Relaxed structures from a DFT study of these cases:
- HfCl4 adsorbed on a full inhibitor layer of butanethiol (bound by BuSH → C4H9S* + ½ H2; 5.0 per nm²) on Mo(110), with half a layer of O in threefold hollows (2×1)
- the reaction [C4H9S]* + HfCl4 → Cl* + [C4H9S]HfCl3 at a full inhibitor layer of butanethiol (bound by BuSH → C4H9S* + ½ H2; 5.0 per nm²) on Mo(110), with half a layer of O in threefold hollows (2×1)
- HfCl4 adsorbed on a full inhibitor layer of butanethiol (bound by BuSH → C4H9S* + ½ H2; 5.0 per nm²), less one molecule per cell, on Mo(110), with half a layer of O in threefold hollows (2×1)
- the reaction HfCl4 → HfCl3* + Cl* at a full inhibitor layer of butanethiol (bound by BuSH → C4H9S* + ½ H2; 5.0 per nm²), less one molecule per cell, on Mo(110), with half a layer of O in threefold hollows (2×1)
- the reaction [C4H9S]* + HfCl4 → Cl* + [C4H9S]HfCl3* at a full inhibitor layer of butanethiol (bound by BuSH → C4H9S* + ½ H2; 5.0 per nm²), less one molecule per cell, on Mo(110), with half a layer of O in threefold hollows (2×1)

They can include metastable forms and reference structures, such as a clean host or a free molecule. Learned potentials proposed many of the starting structures, and made any amorphous part.

A slab (C32H72Mo104O13S8), relaxed in r2SCAN+rVV10 with the first 52 atoms held:
229
Lattice="13.7045 0 0 -5.4097 13.2607 0 0 0 27.5" pbc="T T F"
Mo 2.164 0.51 6
Mo 9.016 0.51 6
Mo -0.361 1.53 6
Mo 6.492 1.53 6
Mo 3.967 2.55 6
Mo 10.819 2.55 6
Mo 1.443 3.57 6
Mo 8.295 3.57 6
Mo -1.082 4.59 6
Mo 5.77 4.59 6
Mo 3.246 5.61 6
Mo 10.098 5.61 6
Mo 0.721 6.63 6
Mo 7.573 6.63 6
Mo -1.803 7.65 6
Mo 5.049 7.65 6
Mo 2.525 8.671 6
Mo 9.377 8.671 6
Mo 0 9.691 6
Mo 6.852 9.691 6
Mo -2.525 10.711 6
Mo 4.328 10.711 6
Mo 1.803 11.731 6
Mo 8.655 11.731 6
Mo -0.721 12.751 6
Mo 6.131 12.751 6
Mo 0 0 8.223
Mo 6.852 0 8.223
Mo 4.328 1.02 8.223
Mo 11.18 1.02 8.223
Mo 1.803 2.04 8.223
Mo 8.655 2.04 8.223
Mo -0.721 3.06 8.223
Mo 6.131 3.06 8.223
Mo 3.606 4.08 8.223
Mo 10.459 4.08 8.223
Mo 1.082 5.1 8.223
Mo 7.934 5.1 8.223
Mo -1.443 6.12 8.223
Mo 5.41 6.12 8.223
Mo 2.885 7.14 8.223
Mo 9.737 7.14 8.223
Mo 0.361 8.161 8.223
Mo 7.213 8.161 8.223
Mo -2.164 9.181 8.223
Mo 4.688 9.181 8.223
Mo 2.164 10.201 8.223
Mo 9.016 10.201 8.223
Mo -0.361 11.221 8.223
Mo 6.492 11.221 8.223
Mo -2.885 12.241 8.223
Mo 3.967 12.241 8.223
Mo 2.188 0.493 10.418
Mo 9.037 0.531 10.45
Mo -0.349 1.531 10.428
Mo 1.469 3.543 10.442
Mo 8.325 3.576 10.424
Mo 5.773 4.589 10.416
Mo 3.272 5.613 10.426
Mo 0.731 6.614 10.423
Mo 6.876 9.696 10.429
Mo 4.346 10.716 10.43
Mo 1.823 11.733 10.415
Mo 8.679 11.729 10.431
Mo -0.711 12.735 10.436
Mo 6.514 1.525 10.469
Mo 3.984 2.549 10.47
Mo 10.833 2.558 10.462
Mo -1.06 4.592 10.491
Mo 10.144 5.628 10.483
Mo 7.578 6.623 10.466
Mo -1.805 7.638 10.456
Mo 5.07 7.669 10.459
Mo 2.547 8.67 10.47
Mo 9.383 8.673 10.457
Mo 0.01 9.671 10.458
Mo -2.515 10.704 10.497
Mo 6.153 12.761 10.501
Mo 6.852 0.031 12.638
Mo 1.804 2.052 12.622
Mo 7.903 5.111 12.611
Mo 0.364 8.243 12.609
Mo 4.865 9.226 12.648
Mo 6.491 11.271 12.648
Mo 0.199 0.014 12.664
Mo 4.332 1.043 12.694
Mo 11.315 1.057 12.72
Mo 8.755 2.046 12.684
Mo -0.699 3.147 12.691
Mo 6.27 3.105 12.666
Mo 3.713 4.091 12.65
Mo 1.271 5.159 12.656
Mo 5.383 6.129 12.696
Mo 9.838 7.13 12.658
Mo 2.884 7.183 12.655
Mo 7.272 8.187 12.731
Mo -2.162 9.199 12.704
Mo 2.249 10.258 12.651
Mo -0.18 11.274 12.685
Mo -2.805 12.244 12.685
Mo 3.952 12.273 12.701
Mo 10.446 4.08 12.751
Mo 8.948 10.188 12.757
Mo -1.255 6.174 12.859
O 6 1.458 13.808
O 3.346 2.434 13.815
O 0.995 3.491 13.778
O 9.41 5.499 13.824
O 7.023 6.503 13.804
O 4.484 7.599 13.828
O 1.956 8.598 13.773
O -0.509 9.609 13.826
O -3.116 10.632 13.826
O 5.582 12.667 13.815
O 8.375 0.396 13.861
O -1.634 4.476 13.902
O 8.063 11.673 13.856
S 13.008 1.328 14.54
S 5.198 4.482 14.557
S -2.447 7.445 14.584
S 3.7 10.689 14.558
S -1.216 12.57 14.553
S 9.92 2.664 14.715
S 0.543 6.259 14.717
S 8.381 8.876 14.791
H 6.115 9.517 15.424
H 1.48 10.426 15.48
H 7.658 2.721 15.572
H 3.035 4.09 15.566
H 8.474 4.291 15.713
H 0.421 4.093 15.773
H -2.783 11.29 15.847
H 6.2 13.118 15.814
C 8.584 3.215 15.872
C 7.08 9.516 15.932
C 2.392 10.895 15.853
H 2.248 11.975 15.912
C 4.04 4.211 15.975
H 10.809 5.552 15.968
H 9.463 6.704 15.979
C 12.377 0.577 16.1
H 4.631 2.152 16.097
C 0.106 5.093 16.078
C 10.545 6.608 16.067
C -1.972 11.961 16.132
H -0.979 5.084 16.162
H 7.161 6.747 16.176
H 7.353 10.551 16.151
H 3.626 8.442 16.343
H 8.568 12.428 16.25
H 5.536 7.295 16.431
H -0.575 10.376 16.446
H 11.917 1.406 16.644
H 4.086 5.132 16.562
H -2.379 12.853 16.617
H 6.989 0.907 16.662
H 1.927 8.371 16.715
C 4.459 2.993 16.776
H 9.477 0.82 16.868
C 6.517 7.233 16.916
C 8.091 13.186 16.881
C -0.928 11.263 16.984
H 0.569 0.662 17.129
C 2.886 8.746 17.092
H -0.062 11.918 17.128
H 2.492 2.292 17.241
C 7.028 8.646 17.181
C 2.829 10.267 17.158
C 8.973 2.869 17.301
H 5.41 3.193 17.283
H 1.858 5.491 17.263
C -2.635 7.247 17.333
H -1.539 7.242 17.34
H -2.941 8.299 17.35
C 0.769 5.537 17.37
H 9.984 3.246 17.496
H 3.801 10.674 17.466
C 7.467 0.847 17.644
C 8.897 1.375 17.614
H 0.534 6.588 17.577
H 8.023 8.603 17.644
C 3.382 2.622 17.792
H 6.062 5.377 17.946
H 6.372 9.144 17.909
H 2.108 10.568 17.929
H 6.707 11.899 17.909
H 8.302 3.417 17.978
H 2.035 13.062 17.96
H 4.24 0.678 18.226
C 6.433 6.38 18.173
H -2.365 10.214 18.192
H 9 10.934 18.229
C 7.558 12.544 18.16
H 6.856 1.416 18.349
C -1.488 10.851 18.343
H 3.081 3.514 18.353
H 0.57 3.63 18.35
H 3.309 7.044 18.382
C 3.205 8.129 18.445
H 10.821 5.479 18.535
H 9.442 6.553 18.545
H 9.373 1.191 18.582
H -0.76 4.732 18.645
C 0.33 4.68 18.553
H 7.414 6.263 18.641
C 10.536 6.536 18.572
H -0.08 9.234 18.67
H 12.573 0.061 18.823
C 3.839 1.541 18.762
H 4.14 8.529 18.847
H 5.767 6.821 18.918
H -1.845 11.737 18.877
C 8.624 11.73 18.878
H 2.417 8.346 19.172
C -0.459 10.118 19.192
H -4.229 12.357 19.153
H 3.019 1.197 19.396
H 4.631 1.914 19.415
H 0.395 10.764 19.414
H 2.066 5.045 19.807
H 8.238 11.267 19.788
C 0.977 5.121 19.86
H -1.581 7.144 19.915
C -2.672 7.166 19.865
H -2.983 8.212 19.931
H 0.737 6.165 20.08
H -0.882 9.789 20.143
H 0.64 4.514 20.702
H 10.645 6.644 20.742

A slab (C32Cl4H72HfMo104O13S8), relaxed in r2SCAN+rVV10 with the first 52 atoms held:
234
Lattice="13.7045 0 0 -5.4097 13.2607 0 0 0 30" pbc="T T F"
Mo 2.164 0.51 6
Mo 9.016 0.51 6
Mo -0.361 1.53 6
Mo 6.492 1.53 6
Mo 3.967 2.55 6
Mo 10.819 2.55 6
Mo 1.443 3.57 6
Mo 8.295 3.57 6
Mo -1.082 4.59 6
Mo 5.77 4.59 6
Mo 3.246 5.61 6
Mo 10.098 5.61 6
Mo 0.721 6.63 6
Mo 7.573 6.63 6
Mo -1.803 7.65 6
Mo 5.049 7.65 6
Mo 2.525 8.671 6
Mo 9.377 8.671 6
Mo 0 9.691 6
Mo 6.852 9.691 6
Mo -2.525 10.711 6
Mo 4.328 10.711 6
Mo 1.803 11.731 6
Mo 8.655 11.731 6
Mo -0.721 12.751 6
Mo 6.131 12.751 6
Mo 0 0 8.223
Mo 6.852 0 8.223
Mo 4.328 1.02 8.223
Mo 11.18 1.02 8.223
Mo 1.803 2.04 8.223
Mo 8.655 2.04 8.223
Mo -0.721 3.06 8.223
Mo 6.131 3.06 8.223
Mo 3.606 4.08 8.223
Mo 10.459 4.08 8.223
Mo 1.082 5.1 8.223
Mo 7.934 5.1 8.223
Mo -1.443 6.12 8.223
Mo 5.41 6.12 8.223
Mo 2.885 7.14 8.223
Mo 9.737 7.14 8.223
Mo 0.361 8.161 8.223
Mo 7.213 8.161 8.223
Mo -2.164 9.181 8.223
Mo 4.688 9.181 8.223
Mo 2.164 10.201 8.223
Mo 9.016 10.201 8.223
Mo -0.361 11.221 8.223
Mo 6.492 11.221 8.223
Mo -2.885 12.241 8.223
Mo 3.967 12.241 8.223
Mo 2.189 0.492 10.399
Mo -0.355 1.534 10.429
Mo 3.987 2.536 10.436
Mo 1.485 3.545 10.439
Mo 5.774 4.577 10.419
Mo 3.266 5.607 10.403
Mo 0.729 6.63 10.407
Mo 0.015 9.675 10.447
Mo 6.874 9.69 10.445
Mo 1.837 11.738 10.412
Mo 8.678 11.719 10.404
Mo -0.706 12.725 10.408
Mo 9.061 0.537 10.473
Mo 6.512 1.526 10.462
Mo 10.834 2.561 10.473
Mo 8.307 3.584 10.458
Mo -1.062 4.591 10.486
Mo 10.119 5.618 10.507
Mo 7.571 6.631 10.474
Mo -1.814 7.639 10.455
Mo 5.071 7.655 10.481
Mo 2.558 8.678 10.479
Mo 9.367 8.657 10.455
Mo -2.515 10.697 10.48
Mo 4.354 10.709 10.461
Mo 6.158 12.752 10.5
Mo 0.224 0.002 12.601
Mo 6.849 0.024 12.617
Mo 4.333 1.001 12.635
Mo 1.812 2.046 12.614
Mo 1.259 5.215 12.606
Mo 5.364 6.174 12.588
Mo 0.386 8.249 12.603
Mo 2.26 10.286 12.647
Mo -2.784 12.225 12.646
Mo 8.761 2.031 12.653
Mo 6.159 3.115 12.674
Mo -0.675 3.194 12.673
Mo 10.455 4.11 12.745
Mo 3.734 4.161 12.74
Mo 7.846 5.085 12.744
Mo 9.79 7.11 12.668
Mo 2.891 7.185 12.661
Mo -2.156 9.181 12.689
Mo 8.958 10.202 12.733
Mo -0.187 11.269 12.657
Mo 6.495 11.301 12.657
Mo 3.982 12.296 12.733
Mo 11.345 1.111 12.824
Mo -1.256 6.188 12.841
Mo 7.255 8.228 12.769
Mo 4.874 9.238 12.757
O 1.029 3.561 13.736
O 1.985 8.639 13.748
O 5.953 1.442 13.767
O 3.396 2.379 13.758
O -0.503 9.612 13.797
O -3.1 10.622 13.798
O 8.113 11.71 13.822
O 8.344 0.407 13.852
O -1.628 4.493 13.907
O 9.417 5.505 13.856
O 5.614 12.657 13.882
O 6.796 6.547 13.997
O 4.485 7.443 13.962
S -0.522 1.318 14.488
S -2.447 7.465 14.53
S -1.232 12.562 14.523
S 10.151 2.424 14.583
S 0.511 6.373 14.603
S 3.74 10.681 14.578
S 8.383 8.992 14.773
Cl 7.016 3.915 14.912
S 3.692 4.809 15.086
H 1.442 10.941 15.266
H 7.024 10.879 15.484
H 2.326 3.016 15.776
Hf 5.553 6.436 15.783
C 2.348 10.691 15.823
H -3.058 11.592 15.759
H 4.263 1.624 15.903
H 8.259 1.723 15.868
H 0.636 4.353 15.876
H 11.062 5.556 15.902
H 9.629 6.579 16.005
C 10.714 6.582 16.044
C 7.366 9.964 15.968
H 11.745 0.197 16.06
C 12.76 0.595 16.129
C 0.272 5.352 16.119
C -2.106 12.019 16.064
C 9.28 1.975 16.155
C 3.2 3.469 16.245
H 6.5 9.357 16.222
H 2.273 9.659 16.165
H -0.796 5.282 16.316
H -1.188 10.089 16.286
H 8.039 13.017 16.262
H 9.775 1.065 16.504
H 2.711 12.693 16.498
C 4.225 2.419 16.649
H -2.263 12.943 16.626
H 5.221 2.856 16.689
H 9.146 4.061 16.691
Cl 4.338 8.18 16.829
C -1.246 11.035 16.835
H 12.347 2.556 16.901
H -0.226 11.425 16.887
C 2.605 11.693 16.931
H 2.096 6.084 16.999
Cl 7.576 6.921 16.999
H 8.951 11.018 16.98
H 2.89 4.035 17.123
C 12.929 1.671 17.189
H 0.272 1.994 17.217
C 9.33 3.098 17.178
C 8.201 10.25 17.204
H 4.706 11.37 17.243
C 1.035 6.01 17.256
C -2.47 7.231 17.306
H -1.388 7.384 17.252
H 0.696 7.045 17.383
H -2.922 8.223 17.411
H 8.752 9.346 17.484
H 1.693 11.723 17.542
H 10.325 3.153 17.632
H 5.174 0.128 17.848
H 7.284 2.924 17.767
Cl 5.194 5.159 17.844
C 3.783 11.363 17.834
H 2.908 1.355 18.002
C 3.881 1.866 18.032
H 6.798 11.597 18.13
C 8.265 2.87 18.25
H -2.683 10.236 18.236
H 3.676 10.342 18.206
C -1.755 10.814 18.258
H 1.176 4.212 18.431
H 11.322 5.373 18.381
C 7.342 10.682 18.386
H 11.453 0.852 18.514
H 9.8 6.218 18.536
C 10.881 6.369 18.516
C 4.958 0.927 18.561
C 12.492 1.193 18.569
H 8.36 1.855 18.65
C 0.872 5.256 18.571
H 6.582 9.914 18.568
H 9.439 0.088 18.676
H 5.888 1.474 18.724
H 3.763 2.705 18.726
H -0.398 9.169 18.663
H -2.007 11.78 18.707
H -0.187 5.225 18.847
H 13.084 0.317 18.853
H 8.104 4.885 19.016
C 3.898 12.318 19.011
C -0.709 10.114 19.116
H 0.182 10.739 19.22
H 12.045 3.158 19.376
C 8.319 3.881 19.385
H 2.754 5.884 19.438
H 4.668 0.469 19.509
H -4.748 11.647 19.475
C 12.624 2.268 19.637
C 8.173 10.902 19.643
H 2.994 12.292 19.626
C 1.692 5.886 19.69
H 4.745 12.064 19.65
H -0.04 2.578 19.76
C -2.359 6.968 19.834
H 9.302 3.887 19.864
H 1.393 6.925 19.853
H -1.276 7.109 19.851
H 8.664 9.973 19.946
H -2.822 7.945 20
H 7.573 3.647 20.147
H -1.084 9.896 20.117
H 7.559 11.243 20.479
H 12.265 1.909 20.603
H 1.561 5.349 20.631
H 11.077 6.326 20.675

A slab (C32Cl4H72HfMo104O13S8), relaxed in r2SCAN+rVV10 with the first 52 atoms held:
234
Lattice="13.7045 0 0 -5.4097 13.2607 0 0 0 30" pbc="T T F"
Mo 2.164 0.51 6
Mo 9.016 0.51 6
Mo -0.361 1.53 6
Mo 6.492 1.53 6
Mo 3.967 2.55 6
Mo 10.819 2.55 6
Mo 1.443 3.57 6
Mo 8.295 3.57 6
Mo -1.082 4.59 6
Mo 5.77 4.59 6
Mo 3.246 5.61 6
Mo 10.098 5.61 6
Mo 0.721 6.63 6
Mo 7.573 6.63 6
Mo -1.803 7.65 6
Mo 5.049 7.65 6
Mo 2.525 8.671 6
Mo 9.377 8.671 6
Mo 0 9.691 6
Mo 6.852 9.691 6
Mo -2.525 10.711 6
Mo 4.328 10.711 6
Mo 1.803 11.731 6
Mo 8.655 11.731 6
Mo -0.721 12.751 6
Mo 6.131 12.751 6
Mo 0 0 8.223
Mo 6.852 0 8.223
Mo 4.328 1.02 8.223
Mo 11.18 1.02 8.223
Mo 1.803 2.04 8.223
Mo 8.655 2.04 8.223
Mo -0.721 3.06 8.223
Mo 6.131 3.06 8.223
Mo 3.606 4.08 8.223
Mo 10.459 4.08 8.223
Mo 1.082 5.1 8.223
Mo 7.934 5.1 8.223
Mo -1.443 6.12 8.223
Mo 5.41 6.12 8.223
Mo 2.885 7.14 8.223
Mo 9.737 7.14 8.223
Mo 0.361 8.161 8.223
Mo 7.213 8.161 8.223
Mo -2.164 9.181 8.223
Mo 4.688 9.181 8.223
Mo 2.164 10.201 8.223
Mo 9.016 10.201 8.223
Mo -0.361 11.221 8.223
Mo 6.492 11.221 8.223
Mo -2.885 12.241 8.223
Mo 3.967 12.241 8.223
Mo 2.192 0.492 10.426
Mo -0.354 1.529 10.421
Mo 1.471 3.553 10.428
Mo 8.319 3.559 10.408
Mo 5.767 4.577 10.41
Mo 3.279 5.627 10.418
Mo 0.719 6.631 10.44
Mo -1.795 7.632 10.44
Mo 5.078 7.658 10.408
Mo 6.891 9.698 10.438
Mo 4.341 10.716 10.435
Mo 1.822 11.725 10.415
Mo 8.693 11.716 10.435
Mo 9.043 0.51 10.478
Mo 6.492 1.525 10.453
Mo 10.835 2.547 10.458
Mo 3.984 2.555 10.463
Mo -1.058 4.59 10.492
Mo 10.13 5.617 10.468
Mo 7.583 6.614 10.458
Mo 2.559 8.678 10.499
Mo 9.368 8.665 10.458
Mo 0.022 9.691 10.471
Mo -2.52 10.69 10.496
Mo -0.732 12.744 10.454
Mo 6.168 12.757 10.501
Mo 0.182 0.039 12.644
Mo 8.72 2.044 12.646
Mo 1.787 2.093 12.611
Mo 6.272 3.093 12.628
Mo 7.896 5.1 12.596
Mo 1.292 5.162 12.644
Mo 2.911 7.211 12.644
Mo -0.228 11.237 12.579
Mo 4.005 12.3 12.648
Mo 4.302 1.001 12.747
Mo -0.704 3.175 12.661
Mo 3.668 4.128 12.67
Mo 10.45 4.072 12.714
Mo 5.403 6.143 12.675
Mo 9.842 7.13 12.669
Mo 0.37 8.232 12.691
Mo 7.267 8.236 12.745
Mo -2.201 9.192 12.657
Mo 4.89 9.211 12.664
Mo 6.528 11.295 12.651
Mo 1.426 13.257 12.654
Mo 11.342 1.117 12.795
Mo -1.343 6.211 12.837
Mo 9.004 10.166 12.817
Mo 2.303 10.29 12.759
Mo -2.842 12.299 12.761
O 8.419 0.397 13.796
O 5.981 1.472 13.804
O 3.319 2.489 13.803
O 0.956 3.52 13.786
O 9.403 5.461 13.785
O 7.061 6.521 13.782
O 4.49 7.556 13.849
O 1.972 8.596 13.807
O 8.106 11.696 13.848
O 5.589 12.655 13.823
O -1.648 4.492 13.876
O -0.666 9.643 13.919
O -2.99 10.598 13.967
S 5.182 4.551 14.484
S 13.07 1.303 14.56
S 10.047 2.538 14.621
S 0.479 6.349 14.55
S 4.006 10.43 14.575
S -2.559 7.398 14.71
Cl 1.058 11.632 14.733
S 8.279 8.928 14.836
S -1.799 13.064 14.848
H 7.733 2.355 15.367
H 1.908 1.353 15.583
H 6.318 10.199 15.564
Hf -1.39 10.553 15.706
H -0.138 4.404 15.813
H 10.785 5.34 15.843
H 2.655 8.852 15.823
C 8.687 2.446 15.89
H 4.137 6.153 15.904
H 9.323 6.332 15.852
C 7.288 9.96 15.995
H 6.24 13.222 15.98
C 12.613 0.451 16.131
C 2.682 0.782 16.097
H 4.037 2.418 16.139
C 4.726 5.26 16.124
C 0.052 5.442 16.088
C 10.394 6.339 16.05
C 3.516 9.469 16.078
H 7.859 10.881 16.084
H 9.23 0.401 16.205
H 4.378 8.82 16.261
H 7.972 12.947 16.266
H 8.723 3.409 16.405
H -0.869 5.906 16.433
H 6.545 6.36 16.442
H 4.099 4.515 16.615
H 2.221 0.031 16.741
H 6.882 0.574 16.846
C 8.915 1.256 16.81
C 3.643 1.685 16.848
Cl -0.13 8.792 16.757
H 6.63 4.676 16.919
H 1.997 4.957 16.856
C 5.979 5.557 16.926
H 11.886 2.257 17.038
Cl -3.362 10.364 17.006
C 1.159 5.61 17.113
H 1.535 6.638 17.091
H 2.319 10.961 17.062
H 4.486 1.095 17.211
C 3.242 10.402 17.241
C 12.609 1.463 17.262
H -0.115 1.95 17.326
H 6.389 8.502 17.313
C 7.17 9.27 17.344
H 4.048 11.139 17.332
H 9.727 1.486 17.508
C 10.687 6.782 17.471
C 7.648 0.871 17.57
H -2.001 7.165 17.585
H 8.107 8.754 17.573
Cl -0.498 11.848 17.583
H 2.1 2.948 17.675
H 10.029 7.61 17.744
H 6.743 2.822 17.908
C 2.966 2.376 18.029
H 11.22 4.827 18.186
H 9.496 5.144 18.214
H 5.956 10.817 18.231
H 2.452 13.237 18.163
H 3.67 3.108 18.441
C 10.474 5.598 18.415
C 5.637 5.917 18.37
H 5.063 6.851 18.389
H 2.285 8.905 18.441
H 7.683 11.025 18.445
H 11.337 0.253 18.512
C 7.103 1.963 18.48
C 0.649 5.304 18.519
C 3.107 9.621 18.544
C 6.883 10.278 18.453
C 12.272 0.819 18.604
H 0.263 4.278 18.559
H -0.202 5.961 18.725
H 4.02 9.036 18.711
H 1.77 0.725 18.805
H 4.974 5.148 18.784
H 7.581 6.764 18.826
H 13.045 0.086 18.857
C 2.539 1.424 19.14
H 6.262 1.591 19.07
H 7.869 2.32 19.176
C 6.879 6.036 19.24
H 7.396 5.075 19.303
H 2.561 4.832 19.431
H 3.386 0.828 19.487
H 11.364 2.578 19.489
C 1.716 5.506 19.585
H 2.099 6.53 19.558
H 1.919 11.095 19.587
C 12.147 1.85 19.717
C 2.847 10.537 19.732
H -0.622 2.401 19.845
C 6.797 9.64 19.832
C 10.566 5.993 19.881
H 6.004 8.889 19.875
H 3.661 11.257 19.854
H 2.134 1.973 19.994
H -2.17 6.448 20.103
H 9.795 6.724 20.137
H 7.736 9.144 20.088
H 6.632 6.35 20.255
H 10.441 5.13 20.538
H 1.32 5.323 20.585
H 6.591 10.385 20.602
H 11.903 1.382 20.672
H 2.76 9.972 20.661

A slab (C28ClH63Mo104O13S7), relaxed in r2SCAN+rVV10 with the first 52 atoms held:
216
Lattice="13.7045 0 0 -5.4097 13.2607 0 0 0 30" pbc="T T F"
Mo 2.164 0.51 6
Mo 9.016 0.51 6
Mo -0.361 1.53 6
Mo 6.492 1.53 6
Mo 3.967 2.55 6
Mo 10.819 2.55 6
Mo 1.443 3.57 6
Mo 8.295 3.57 6
Mo -1.082 4.59 6
Mo 5.77 4.59 6
Mo 3.246 5.61 6
Mo 10.098 5.61 6
Mo 0.721 6.63 6
Mo 7.573 6.63 6
Mo -1.803 7.65 6
Mo 5.049 7.65 6
Mo 2.525 8.671 6
Mo 9.377 8.671 6
Mo 0 9.691 6
Mo 6.852 9.691 6
Mo -2.525 10.711 6
Mo 4.328 10.711 6
Mo 1.803 11.731 6
Mo 8.655 11.731 6
Mo -0.721 12.751 6
Mo 6.131 12.751 6
Mo 0 0 8.223
Mo 6.852 0 8.223
Mo 4.328 1.02 8.223
Mo 11.18 1.02 8.223
Mo 1.803 2.04 8.223
Mo 8.655 2.04 8.223
Mo -0.721 3.06 8.223
Mo 6.131 3.06 8.223
Mo 3.606 4.08 8.223
Mo 10.459 4.08 8.223
Mo 1.082 5.1 8.223
Mo 7.934 5.1 8.223
Mo -1.443 6.12 8.223
Mo 5.41 6.12 8.223
Mo 2.885 7.14 8.223
Mo 9.737 7.14 8.223
Mo 0.361 8.161 8.223
Mo 7.213 8.161 8.223
Mo -2.164 9.181 8.223
Mo 4.688 9.181 8.223
Mo 2.164 10.201 8.223
Mo 9.016 10.201 8.223
Mo -0.361 11.221 8.223
Mo 6.492 11.221 8.223
Mo -2.885 12.241 8.223
Mo 3.967 12.241 8.223
Mo 2.181 0.501 10.393
Mo -0.356 1.538 10.424
Mo 6.507 1.528 10.437
Mo 1.47 3.547 10.44
Mo 8.318 3.564 10.419
Mo 5.772 4.572 10.426
Mo 3.277 5.609 10.432
Mo 0.73 6.628 10.424
Mo 5.078 7.654 10.418
Mo 6.882 9.69 10.446
Mo 4.343 10.714 10.435
Mo 1.813 11.721 10.44
Mo 8.673 11.723 10.415
Mo -0.698 12.743 10.417
Mo 9.042 0.511 10.485
Mo 3.988 2.536 10.487
Mo 10.834 2.552 10.472
Mo -1.059 4.593 10.492
Mo 10.135 5.622 10.488
Mo 7.578 6.614 10.471
Mo -1.809 7.647 10.455
Mo 2.568 8.681 10.495
Mo 9.377 8.672 10.46
Mo 0.022 9.692 10.48
Mo -2.521 10.714 10.466
Mo 6.167 12.757 10.495
Mo 0.165 0.023 12.622
Mo 1.779 2.028 12.639
Mo 6.294 3.069 12.646
Mo 7.905 5.111 12.632
Mo 9.809 7.112 12.648
Mo 2.909 7.202 12.643
Mo 0.39 8.251 12.604
Mo -2.753 12.249 12.599
Mo 3.992 12.313 12.632
Mo 4.296 1.029 12.653
Mo 8.715 2.052 12.663
Mo -0.683 3.185 12.658
Mo 3.641 4.095 12.702
Mo 10.45 4.091 12.743
Mo 1.283 5.186 12.66
Mo 5.399 6.124 12.687
Mo -2.179 9.173 12.722
Mo 4.862 9.221 12.684
Mo -0.308 11.257 12.656
Mo 6.503 11.293 12.651
Mo 1.42 13.243 12.677
Mo 11.36 1.113 12.809
Mo -1.271 6.188 12.847
Mo 7.269 8.228 12.762
Mo 8.991 10.213 12.768
Mo 2.34 10.296 12.796
O 8.424 0.408 13.797
O 5.9 1.425 13.814
O 3.348 2.372 13.823
O 0.995 3.511 13.778
O 7.036 6.532 13.815
O 1.947 8.57 13.802
O -0.551 9.598 13.792
O -3.021 10.748 13.833
O 8.097 11.699 13.839
O 5.563 12.637 13.833
O -1.639 4.48 13.891
O 9.408 5.483 13.851
O 4.489 7.541 13.85
S 5.211 4.478 14.443
S -2.466 7.47 14.513
S 13.117 1.285 14.569
S 10.087 2.505 14.626
S 0.502 6.286 14.683
S 4.014 10.358 14.689
Cl 0.95 11.77 14.704
S 8.416 8.941 14.807
H 7.8 2.357 15.44
H 2.975 8.387 15.648
H 6.52 10.282 15.582
H -0.302 4.221 15.699
C 8.772 2.339 15.937
H 6.275 13.15 15.929
H 9.131 0.231 16.042
C 7.462 9.942 16.014
C 12.652 0.363 16.097
C 0.121 5.149 16.078
H 11.002 5.743 16.111
H 9.598 6.833 16.134
C 10.688 6.79 16.134
C 3.576 9.196 16.054
C 4.881 4.903 16.196
H 4.191 5.749 16.168
H 8.085 10.818 16.2
H 8.002 12.847 16.193
H 1.98 4.146 16.419
H 6.646 6.104 16.404
H 4.538 8.791 16.382
H 8.884 3.24 16.544
H 4.38 4.039 16.637
C 8.945 1.055 16.734
H -0.633 5.674 16.667
H 6.889 4.408 16.754
H 1.902 10.304 16.82
H 6.849 0.624 16.883
C 1.375 4.919 16.906
C 6.187 5.237 16.891
H 1.984 5.831 16.93
H 11.936 2.12 17.103
H -1.308 7.711 17.065
H 6.642 8.265 17.091
C 2.859 9.915 17.182
C 12.664 1.318 17.275
H -0.06 1.802 17.338
C -2.382 7.591 17.254
H -2.8 8.603 17.25
C 7.246 9.156 17.294
H 9.819 1.144 17.389
H 3.443 10.783 17.513
C 7.699 0.737 17.563
H 8.213 8.795 17.668
H 1.985 8.144 18.03
H 5.602 10.355 17.986
H 2.434 13.021 18.038
H 7.137 2.745 18.182
H 0.332 3.68 18.324
C 1.032 4.521 18.338
C 5.982 5.491 18.38
C 2.615 8.978 18.362
C 6.573 10.013 18.362
H 11.435 0.028 18.489
H 5.292 6.334 18.513
H 7.171 10.916 18.517
C 12.357 0.613 18.593
C 7.384 1.779 18.628
H -2.199 5.913 18.589
C -2.588 6.938 18.618
H 2.796 3.317 18.716
H 7.785 6.65 18.669
H 3.569 8.537 18.678
H 5.491 4.622 18.832
H 0.497 5.351 18.815
H 10.045 6.85 18.824
H 7.741 13.15 18.804
H 7.982 4.927 18.993
C 7.296 5.772 19.095
H 6.531 1.478 19.24
C 2.262 4.162 19.158
H 2.958 5.005 19.203
H 1.004 10.126 19.243
H 8.237 1.931 19.295
H -0.829 7.794 19.546
C 1.961 9.689 19.538
H 11.431 2.316 19.561
H 5.793 8.381 19.563
C -1.904 7.718 19.732
C 6.395 9.285 19.687
C 12.223 1.588 19.755
H -2.297 8.736 19.796
H -0.554 2.143 19.91
H 2.595 10.501 19.904
H 7.36 8.979 20.098
H 1.999 3.893 20.183
H 7.145 5.957 20.16
H 1.777 9.007 20.371
H 5.899 9.917 20.426
H 11.983 1.072 20.686
H -2.042 7.242 20.704
